Crystal	Case	Functional	Remark	Result
O vacancy close to the Si(110)/SiO2 interface	layer: amorphous SiO2, distance from interface 2: 0.6 Å, bonded atoms: 2 Si	HSE06	one site in one model; one charge is only metastable; this method missed its lab check	Fermi energy relative to the Si VBM at which charge states +1 and 0 are equally stable -2.54 eV; EC − Et (+1/0, Si) 3.67 eV; thermodynamic transition level ε(+1/0) relative to the valence band maximum of amorphous SiO2 1.06 eV; depth of the (+1/0) defect level below the conduction band edge of amorphous SiO2 6.42 eV
interstitial H near the interface of Si4O5N2 on Si(001)	0.9 Å into the Si from interface 1, bonded to 1 N at charge +1, bonded to 1 Si at charge -1	HSE06	one site in one model; its depth differs with its charge; this method missed its lab check	Fermi energy relative to the Si VBM at which charge states +1 and -1 are equally stable 1.05 eV; EC − Et (+1/-1, Si) 0.07 eV; thermodynamic transition level ε(+1/-1) relative to the valence band maximum of amorphous Si4O5N2 3.55 eV; depth of the (+1/-1) defect level below the conduction band edge of amorphous Si4O5N2 2.45 eV
an O vacancy near the interface of HfO2/SiO2 on Si(001)	2.6 Å into the amorphous SiO2 from interface 3, the second interface of SiO2 with HfO2, at a site bonded to 1 Hf + 1 Si	HSE06	one site in one model; a metastable level; this method missed its lab check	Fermi energy relative to the Si VBM at which charge states +1 and 0 are equally stable 0.34 eV; EC − Et (+1/0, Si) 0.79 eV; thermodynamic transition level ε(+1/0) relative to the valence band maximum of amorphous HfO2 3.56 eV; depth of the (+1/0) defect level below the conduction band edge of amorphous HfO2 2.00 eV; thermodynamic transition level ε(+1/0) relative to the valence band maximum of amorphous SiO2 4.16 eV; depth of the (+1/0) defect level below the conduction band edge of amorphous SiO2 3.31 eV
a Si vacancy near the interface of Si3N4 on Si(001)	3.8 Å into the Si from interface 1	HISS	one site in one model; a metastable level in HSE06; the defect moves or rebonds away from this site; includes a wider rearrangement of the stack; the same calculation in HSE06 missed its lab check	Fermi energy relative to the Si VBM at which charge states +1 and 0 are equally stable 0.22 eV
interstitial H near the interface of HfO2 on Si(001)	7.9 Å into the Si from interface 2, the lower (001) face of Si against HfO2, bonded to 2 Si at charge +1, bonded to 1 Si at charge -1	HISS	one site in one model; its depth differs with its charge; the same calculation in HSE06 missed its lab check	Fermi energy relative to the Si VBM at which charge states +1 and -1 are equally stable 1.11 eV
H interstitial near the interfaces of a Hf0.5Zr0.5O2/SiO2/Si(001) gate stack	upper (001) Si/SiO2 face, interface 1, 6.5 Å into Si, bonded to 2 Si (charge +1) or 1 Si (charge -1)	HSE06	one site in one model; its depth differs with its charge; this method missed its lab check	Fermi energy relative to the Si VBM at which charge states +1 and -1 are equally stable 0.79 eV; EC − Et (+1/-1, Si) 0.34 eV; thermodynamic transition level ε(+1/-1) relative to the valence band maximum of amorphous SiO2 4.77 eV; depth of the (+1/-1) defect level below the conduction band edge of amorphous SiO2 2.70 eV; thermodynamic transition level ε(+1/-1) relative to the valence band maximum of amorphous Hf0.5Zr0.5O2 3.91 eV; depth of the (+1/-1) defect level below the conduction band edge of amorphous Hf0.5Zr0.5O2 1.40 eV